First-principles data

Al3B2P4As in Cm, No. 8, silicon incorporated on the aluminum sublattice (Si_Al) (next to 1 As and 3 P), 1 in 21 | TM (remark: doubtful: it includes the strain energy of another functional's geometry) | energy of substitution 1.03 eV
La5Pt2Sn in Fmmm, Y substituting for La (3-fold site), 1 in 20 | r2SCAN | energy of substitution -0.05 eV
Sn2Ge3 in C2, In substituting for Sn (next to 2 Ge and 2 Sn), 1 in 12 | r²SCAN+rVV10 (remark: doubtful: it includes the strain energy of another functional's geometry) | energy of substitution 0.31 eV
Hf2Zr2NbN5 in C2, No. 5, sodium incorporated on the zirconium sublattice (Na_Zr) (site 1 of 2), 1 in 6 | HSE06 | energy of substitution 1.65 eV
ZnAl2O4 spinel, cobalt incorporated on the zinc sublattice (Co_Zn), 1 in 4 | HSE06 | energy of substitution 0.03 eV
IrCoGe4 in P4/mmm, In substituting for Ir, 1 in 4 | PET-OMat-S (machine-learned potential) | energy of substitution 2.05 eV
La2Ir4NiGe3 in P-4m2, No. 115, indium incorporated on the iridium sublattice (In_Ir) (site 1 of 3), 1 in 12 | HSE06 | energy of substitution 2.20 eV
BaSr2S3 in Immm, No. 71, fluorine incorporated on the sulfur sublattice (F_S) (site 1 of 2), 1 in 15 | SevenNet-0 (machine-learned potential) | energy of substitution -1.88 eV
Fe2B in I4/mcm, No. 140, copper incorporated on the iron sublattice (Cu_Fe), 1 in 16 | SevenNet-0 (machine-learned potential) | energy of substitution 1.58 eV
Ba2PtCu in R3m, No. 160, rubidium incorporated on the barium sublattice (Rb_Ba) (site 1 of 2), 1 in 14 | r2SCAN | energy of substitution 0.99 eV
Pt3Ag2 in P1, No. 1, lithium incorporated on the silver sublattice (Li_Ag) (site 3 of 4), 1 in 12 | r²SCAN+rVV10 | energy of substitution -1.14 eV
Ti2Mo2Ru in I4/mmm, No. 139, magnesium incorporated on the titanium sublattice (Mg_Ti), 1 in 10 | r²SCAN+D3(BJ)-ATM | energy of substitution 1.89 eV
BaGaSnH in P3m1, No. 156, antimony incorporated on the tin sublattice (Sb_Sn), 1 in 9 | HSE06 (remark: doubtful) | energy of substitution 0.18 eV
CdHg5SeTe5 in P1, No. 1, iodine incorporated on the tellurium sublattice (I_Te) (site 1 of 5), 1 in 10 | PBEsol | energy of substitution -0.16 eV
Au12Ge in Im-3, No. 204, copper incorporated on the gold sublattice (Cu_Au), 1 in 24 | PET-OMat-S (machine-learned potential) | energy of substitution 0.02 eV
TaWReS6, Cl substituting for S (next to 1 Re and 2 W) in a sheet, 1 in 30 | PBEsol | energy of substitution 1.32 eV
Ti5PtZn2 in C2/m, Ga substituting for Zn, 1 in 8 | r2SCAN | energy of substitution -0.68 eV
NbW2S3Te3 in Cm, No. 8, selenium incorporated on the sulfur sublattice (Se_S) (site 2 of 3), 1 in 9 | HSE06 (remark: doubtful: it includes the strain energy of another functional's geometry) | energy of substitution 0.38 eV
ζ-Cu10Sn3 in P6_3/m, No. 176, lead incorporated on the tin sublattice (Pb_Sn), 1 in 6 | PET-MAD-S 1.6 (machine-learned potential) | energy of substitution 0.68 eV
Cd2GeAs4 in Pnma, No. 62, lead incorporated on the germanium sublattice (Pb_Ge), 1 in 4 | PBEsol | energy of substitution 0.74 eV
Sc3ZrGe2C2 in P3m1, Mg substituting for Sc (site 1 of 3), 1 in 12 | PBEsol (remark: doubtful) | energy of substitution 2.18 eV
CsRbLa2O4 in P-6m2, No. 187, barium incorporated on the lanthanum sublattice (Ba_La), 1 in 8 | SevenNet-0 (machine-learned potential) | energy of substitution 3.55 eV
LiCuAl2Se4 in I-4, Zn substituting for Li, 1 in 8 | optB88-vdW (remark: doubtful: it includes the strain energy of another functional's geometry) | energy of substitution 3.23 eV
AlB2 in P6/mmm, No. 191, silver incorporated on the aluminum sublattice (Ag_Al), 1 in 24 | MACE-MPA-0 (machine-learned potential) | energy of substitution 2.16 eV